First-principles data

Er3Al5O12 [Ia-3d] / r2SCAN+U, at the ground state's structure / estimated depth of Ce³⁺'s 5d level below the conduction band: 0.80 eV